Formula  System  Method  Remark  Result
abstraction reaction GeCl4 + GeH3 → GeCl3 + GeH3Cl in the gas phase  -  ωB97X-D3(BJ)  -  internuclear separation of the reacting Ge–Cl bond in the first reactant 2.11 Å; Ge-Cl Mayer BO (reacting bond, reactant 1) 1.12; net charge on the Ge atom in reactant 1 by Hirshfeld partitioning 0.42 e
the transition state of the gas-phase protolysis GeCl2F2 + HF → GeClF3 + HCl  singlet path  ωB97X-D3(BJ)  -  breaking germanium–chlorine bond distance 2.41 Å; bond order (Mayer) of the Ge–Cl bond undergoing cleavage 0.62; breaking hydrogen–fluorine bond distance 1.14 Å; bond order (Mayer) of the H–F bond undergoing cleavage 0.47; Ge···F separation in the nascent bond 1.92 Å; Mayer bond order between the bond-forming Ge and F atoms 0.56
the gas-phase protolysis GeClI3 + HI → GeI4 + HCl  -  ωB97X-D3(BJ)  -  internuclear separation of the reacting Ge–Cl bond in the first reactant 2.13 Å; Ge-Cl Mayer BO (reacting bond, reactant 1) 1.07; net charge on the Ge atom in reactant 1 by Hirshfeld partitioning 0.26 e; reacting H-I bond distance in reactant 2 1.61 Å; Mayer bond order in reactant 2 of the H–I bond involved in the reaction 0.99
TS for the homogeneous vapor-phase exchange of ligands that converts RuCl4 and GeH4 into RuHCl3 and GeH3Cl  on the singlet potential energy surface  ωB97X-D3(BJ)  spin-contaminated  Ge···Cl separation in the nascent bond 2.86 Å; Mayer bond order between the bond-forming Ge and Cl atoms 0.16